First-principles data

Task: estimate the RPBE ΔSCF on r²SCAN+rVV10 geometries result for an N atom (in C3H10AlN; bonded to 3 C and Al) of reacted AlH3(NMe3) (split into C3H11AlN (on Co and Si) and H (on Co)) on bare CoSi2(111), ending in a Si-Co-Si trilayer (coverage 0.91 per nm²) (remark: not checked against measurements; other products may be lower; the hole is probably overscreened in this small cell).
Answer: core-level N 1s binding-energy shift (relative to N bonded to 3 C and Al in gaseous AlH3(NMe3), after adding the adsorbate-free surface's work function) -0.07 eV

Q: What does RPBE//rev-vdW-DF2 give for the reaction Ru(C2H5)Cp(CO)2(g) + 19/3 O3(g) → Ru(s) + 7 CO2(g) + 2 CO(g) + 5 H2O(g) (remark: this method missed its lab check, putting depositions too far uphill)?
A: The electronic reaction energy is -46.76 eV, the reaction free energy with each gas at 1 bar (200 °C) is -51.02 eV, the reaction free energy with each gas at 1 bar (300 °C) is -51.94 eV and the reaction free energy with each gas at 1 bar (400 °C) is -52.85 eV.

Q: What does PBE0-D3(BJ)//ωB97M-V give for the gas-phase reaction Ga(OtBu)3 + HF → GaF(OtBu)2 + tBuOH (remark: not checked against measurements; the saddle lies below the separated products; the reactants first form a complex; the barrier from the reactants' complex may be much higher)?
A: The activation enthalpy at 298 K (one step, from separated reactants) is -50.5 kJ/mol.

Q: What does PBEsol at r²SCAN's lattice give for Zr on Si's site next to interstitial H in alpha-quartz SiO2 (P3221) (charge +1, C1 symmetry, local vibrational mode: the only one, mainly a stretch of O-H) (remark: rough, as the stretch pulls hard on its neighbours)?
A: The harmonic wavenumber is 2870 cm-1.

Task: estimate the r²SCAN+rVV10 result for the reaction [C2H3O2]* + MoOCl4 → Cl* + [C2H3O2]MoOCl3* at a full inhibitor layer of acetic acid (bound by AcOH → C2H3O2* + ½ H2; 7.4 per nm²) on clean W(110) (1.48 nm² surface unit cell) (remark: not checked against measurements; from a constrained structure, not a true saddle; its electronic state is in doubt; the adsorbed precursor is ionized, so this holds only at about one per cell).
Answer: activation barrier (from the adsorbed state) 4.17 eV

Q: What does ωB97X-D3(BJ) give for gaseous TaF5(py) (name: pentafluoro(pyridine)tantalum)?
A: The zero-point energy is 2.815 eV.

Q: What does r²SCAN-D4//ωB97X-D3(BJ) give for the gas-phase reaction Si(OCH3)3(CH2CH2CH3) + HOSiH2OSiH2OH → Si(OCH3)2(CH2CH2CH3)(OSiH2OSiH2OH) + CH3OH (path: proton relay through the neighboring OH; second reactant: a molecular model of a pair of neighbouring silanols; surface modeled: silica) (remark: not checked against measurements; the direct proton transfer may be lower)?
A: The activation enthalpy at 298 K (from separated reactants, singlet path) is 53.7 kJ/mol.

Q: What does r²SCAN give for interstitial hydrogen in amorphous InGaZnO₄ (charge -1, H coordinated by 2 In (1.81 Å, 2.02 Å), nearest-neighbour O of H at 2.61 Å) (remark: a learned potential made the glass; this method's wavenumbers just missed their lab check)?
A: The highest harmonic wavenumber of H is 1538 cm-1 and the Bader charge of H is -0.44 e.

Q: What does r²SCAN on HSE06 geometries give for Ru in an interstitial position (Ruᵢ) in monoclinic HfO₂ (charge +3, spin 1/2, about Ci symmetry, nucleus: Hf with 7 O at 2.03 to 2.22 Å, 3.83 Å from the atom with the most spin, mean of 2 alike)?
A: The net spin on the atom (in its Voronoi cell) is 0.004 electrons.

Task: estimate the LAK on r²SCAN geometries result for an In atom (bonded to 5 O; 3.30 Å from the defect) at interstitial H (charge -1; as H on metal; nearest metals Zn at 1.7 Å, Zn at 1.7 Å, In at 2.5 Å, Ga at 3.0 Å and Zn at 3.2 Å) in amorphous In-Ga-Zn oxide (In:Ga:Zn = 2:1:1) (remark: such values missed their lab check, which had only other elements; a learned potential made the glass; usually not the lowest form at this charge).
Answer: quadrupole coupling C_Q of ¹¹⁵In 275 MHz

Q: What does r²SCAN on HSE06 geometries give for Cu on Zr's site in monoclinic ZrO2 (P21/c) (charge -2, spin 1/2, about C1 symmetry, nucleus: O with 1 Cu at 1.96 Å and 3 Zr at 2.13 to 2.25 Å, 1.96 Å from the atom with the most spin)?
A: The quadrupole coupling eQVzz/h of ¹⁷O is -1.68 MHz and the net spin on the atom (in its Voronoi cell) is 0.059 electrons.

Q: What does RPBE + transition-state theory with a kT/h prefactor give for a Si dangling bond (backed by two Si and one O) near the interface of HfO2/SiO2 on Si(001) (0.5 Å into the Si from interface 4, the lower (001) face of Si against SiO2, total charge 0, reaction: Si-H + NH3 → Si-NH2 + H2) (remark: one path at one site in one model; the products have a lower arrangement; not checked against measurements)?
A: The log10 of the zero-point-corrected reverse rate per second (at 125 °C) is 1.6 and the log10 of the zero-point-corrected reverse rate per second (at 400 °C) is 6.4.